Computed values

| formula | symmetry | system | method | result | experimental value |
|---|---|---|---|---|---|
| CaBe2N2 | P-3m1 | - | DFT (PBE) | ρ_calc 3.10 g/cc; energy relative to the most stable decomposition products 86 meV/atom; cohesion energy 4.99 eV/atom | - |
| Li5SiP3 | Imm2 | - | LAK | ρ_calc 1.80 g/cc; energy relative to the most stable decomposition products 8 meV/atom | - |
| Cs2PdBr3Cl | Cmc21 | - | r2SCAN+rVV10 | ρ_calc 4.44 g/cc; cohesion energy 3.15 eV/atom | - |
| Li3Ni5O10 | C2/m | - | r2SCAN+U | ρ_calc 4.71 g/cc; energy relative to the most stable decomposition products 67 meV/atom | - |
| SiBPO6 | P212121 | - | r2SCAN meta-GGA | ρ_calc 2.72 g/cc; energy relative to the most stable decomposition products 37 meV/atom; cohesion energy 6.10 eV/atom | - |
| Li6Mn4Sb5 | I-4 | - | DFT (PBE) | ρ_calc 4.38 g/cc; energy relative to the most stable decomposition products 135 meV/atom; cohesion energy 2.80 eV/atom; density of states at the Fermi energy 0.58 per eV per atom | - |
| RbI | P63/mmc | - | r2SCAN meta-GGA | ρ_calc 2.78 g/cc; cohesion energy 2.66 eV/atom | RbI (Fm-3m): density = 3.577 g/cm³ (single crystal, 240 K), cohesive energy = 2.7 eV per atom |
| Li4Cr2TcO7 | Cm | - | r2SCAN+rVV10 | ρ_calc 4.68 g/cc; energy relative to the most stable decomposition products 21 meV/atom; cohesion energy 5.16 eV/atom | - |
| strontium nickelate | Pnma | - | r2SCAN meta-GGA | ρ_calc 5.36 g/cc; energy relative to the most stable decomposition products -76 meV/atom; cohesion energy 4.95 eV/atom | - |
| LuB3O6 | Cc | - | DFT (PBE) | ρ_calc 5.52 g/cc; cohesion energy 6.78 eV/atom | - |
| CrSiP2N6 | C2/c | - | r2SCAN meta-GGA | ρ_calc 4.21 g/cc; energy relative to the most stable decomposition products 70 meV/atom; cohesion energy 4.99 eV/atom | - |
| Ca2InTaO6 | I4/m | - | r2SCAN meta-GGA | ρ_calc 6.17 g/cc; energy relative to the most stable decomposition products 67 meV/atom; cohesion energy 6.07 eV/atom | - |
| FeCrTeO6 | P42nm | - | r2SCAN+U | ρ_calc 5.76 g/cc; energy relative to the most stable decomposition products 2 meV/atom | - |
| TiCuSi | Pnma | - | DFT (PBE) | ρ_calc 5.57 g/cc; energy relative to the most stable decomposition products -34 meV/atom; cohesion energy 5.00 eV/atom; density of states at the Fermi energy 0.64 per eV per atom | - |
| Th2MnSi2 | P4/mbm | - | r2SCAN meta-GGA | ρ_calc 8.48 g/cc; energy relative to the most stable decomposition products 90 meV/atom; cohesion energy 5.46 eV/atom; density of states at the Fermi energy 0.53 per eV per atom | - |
| Li3LaSb2 | P-3m1 | spin polarization neglected | r2SCAN+rVV10 | ρ_calc 4.86 g/cc; cohesion energy 3.47 eV/atom | - |
| Sr2SbI | R-3m | - | DFT (PBE) | ρ_calc 4.32 g/cc; energy relative to the most stable decomposition products -20 meV/atom; cohesion energy 3.15 eV/atom | - |
| MnCr2Se4 | C2/m | - | r2SCAN meta-GGA | ρ_calc 5.50 g/cc; energy relative to the most stable decomposition products 27 meV/atom; cohesion energy 3.77 eV/atom | - |
| boron subphosphide | R-3m | - | DFT (PBE) | ρ_calc 2.59 g/cc; energy relative to the most stable decomposition products -174 meV/atom; cohesion energy 6.15 eV/atom | density = 2.6 g/cm³ (rhombohedral) |
| CaGa2Al2As4 | P-3m1 | - | DFT (PBE) | ρ_calc 4.17 g/cc; energy relative to the most stable decomposition products 23 meV/atom; cohesion energy 3.43 eV/atom | - |
| PNH3Cl3 | P21/m | - | r2SCAN+D4 | ρ_calc 1.77 g/cc; energy relative to the most stable decomposition products 141 meV/atom | - |
| Lu2MnPd2 | Immm | - | r2SCAN meta-GGA | ρ_calc 10.23 g/cc; cohesion energy 4.71 eV/atom; density of states at the Fermi energy 0.544 per eV per atom | - |
| LiMnRuBr6 | P312 | - | r2SCAN+U | ρ_calc 4.35 g/cc; energy relative to the most stable decomposition products 7 meV/atom | - |
| ZrHgZn | P63/mmc | - | DFT (PBEsol) | ρ_calc 10.74 g/cc; density of states at the Fermi energy 0.75 per eV per atom | - |